Calculated properties

Crystal, Symmetry, Case, Functional, Remark, Result
Ca3Cr2Ti3O12, Ia-3d, -, r2SCAN+U, without LO-TO splitting, highest zone-center phonon 858 cm-1
SnPtSe4, "P2/m, no. 10", -, r2SCAN with spin–orbit coupling, "The undoped crystal's own electrons and holes change the coefficient by 10 μV/K or more up to 10¹⁸ per cm³ at 600 K and up to 10¹⁹ at 900 K, and the second set's often at heavier doping and lower temperature too. Those values hang on the gap, and on giving electrons and holes the same relaxation time. r2SCAN usually makes a gap too narrow. HSE06 gives these bands a gap of 0.86 eV", undoped Seebeck coefficient (300 K) 99 μV/K; undoped Seebeck coefficient (600 K) 15 μV/K; undoped Seebeck coefficient (900 K) -16 μV/K
Li2Pd, P6/mmm, electrons, r2SCAN with spin–orbit coupling, "The undoped crystal's own electrons and holes change the coefficient by 10 μV/K or more up to 10²¹ per cm³ at 300 K, up to 10²¹ at 600 K and up to 10²¹ at 900 K, and the second set's often at heavier doping and lower temperature too. Those values hang on the overlap, and on giving electrons and holes the same relaxation time. HSE06 gives these bands no gap", highest power factor over relaxation time (300 K) 1.0 ×10¹⁰ W/(m K² s); highest power factor over relaxation time (600 K) 3.7 ×10¹⁰ W/(m K² s); highest power factor over relaxation time (900 K) 8.1 ×10¹⁰ W/(m K² s)
Ti2O9P2, "C2/m, no. 12", -, r2SCAN meta-GGA, -, rms displacement along one axis at 298 K (Ti) 0.065 Å; rms displacement along one axis at 298 K (P) 0.062 Å; rms displacement along one axis at 298 K (O) 0.088 Å
MnCsO4, "Pnma, no. 62", p-type carriers, r2SCAN with spin–orbit coupling, "The holes are so heavy that they may hop rather than move in bands, which the calculation assumes", Seebeck coefficient at 600 K (doping 1e+18 per cm³) 878 μV/K; Seebeck coefficient at 600 K (doping 1e+19 per cm³) 679 μV/K; Seebeck coefficient at 600 K (doping 1e+20 per cm³) 481 μV/K; Seebeck coefficient at 600 K (doping 1e+21 per cm³) 283 μV/K
NaSmGeO4, Pnma, -, r2SCAN meta-GGA, -, mean on site force constant (Na) 56 N/m; mean on site force constant (Sm) 231 N/m; mean on site force constant (Ge) 587 N/m; mean on site force constant (O) 222 N/m
BaSn(PO4)2, C2/m, holes, HSE06 with spin–orbit coupling, -, Seebeck coefficient at 300 K (doping 1e+18 per cm³) 660 μV/K; Seebeck coefficient at 300 K (doping 1e+19 per cm³) 463 μV/K; Seebeck coefficient at 300 K (doping 1e+20 per cm³) 271 μV/K; Seebeck coefficient at 300 K (doping 1e+21 per cm³) 107 μV/K
AgYSe2, "P212121, no. 19", p-type carriers, HSE06 with spin–orbit coupling, -, highest power factor over relaxation time (300 K) 3.0 ×10¹⁰ W/(m K² s); highest power factor over relaxation time (600 K) 8.5 ×10¹⁰ W/(m K² s); highest power factor over relaxation time (900 K) 18 ×10¹⁰ W/(m K² s)